Computed values

gas-phase dissociation As(iPr)3⁺ → As(iPr)2⁺ + iPr by ωB97M-V//ωB97X-D3(BJ) (remark: not checked against measurements) → dissociation energy (T = 0 K) 2.20 eV